r²SCAN predicts that Zr₂MgSc (P4mm) has a mean Bader atomic volume of scandium of 16.5 Å^3, a mean Bader atomic volume of magnesium of 17.2 Å^3 and a mean Bader atomic volume of zirconium of 29.8 Å^3.